Simulation summary

[r²SCAN on HSE06 geometries] monoclinic Ga₂O₃, point defect Ir_Ga, charge +2, spin 1, on the Ga site with 6 O at a mean 2.00 Å, about Cs symmetry, nucleus: Ga with 4 O at 1.82 to 1.90 Å, 3.41 Å from the atom with the most spin, mean of 2 alike (remark: the isotropic part lacks core polarization; in a test radical the isotropic part was over 25% off the all-electron value): isotropic ⁶⁹Ga hyperfine coupling a = -8.96 MHz, axial ⁶⁹Ga hyperfine coupling b (A∥ = a + 2b) = 0.88 MHz
[DD-PBE0 on r²SCAN geometries] Mo_i in amorphous Ta₂O₅, net charge +5, mean of the cells (remark: not checked against measurements; a learned potential made the glass; a lower path may be missing; a saddle is unconfirmed): barrier to migrate 10 Å from its lowest site = 3.31 eV